Relaxed structures from a DFT study of GaAlAs2 (P-4m2) with S on 6.25% of the As sites (1.4×10²¹ cm⁻³); ordered alloy, periodic array of neutral dopants, at the undoped r2SCAN lattice

They can include metastable forms, forms that only their symmetry keeps from distorting, and reference structures, such as a clean host or a free molecule. Many lattices were held, and may come from another functional.

A doped cell (Al8Ga8As15S), relaxed in r2SCAN on the undoped crystal's lattice:
{"group": "Fmm2", "cell": {"a": 16.057, "b": 16.057, "c": 11.338}, "sites": [["Al", "8c", 0, 0.1224, 0.6255], ["Al", "8c", 0, 0.126, 0.126], ["Al", "16e", 0.2497, 0.1253, 0.1245], ["As", "4a", 0, 0, 0.2494], ["As", "8b", 0.25, 0.25, 0.2497], ["As", "8c", 0, 0.2477, 0.7497], ["As", "8d", 0.2497, 0, 0.2478], ["As", "16e", 0.1241, 0.1258, 0.0003], ["As", "16e", 0.1247, 0.1239, 0.5019], ["Ga", "8d", 0.125, 0, 0.3745], ["Ga", "8d", 0.1286, 0, 0.8772], ["Ga", "16e", 0.1248, 0.2491, 0.3752], ["S", "4a", 0, 0, 0.7461]]}
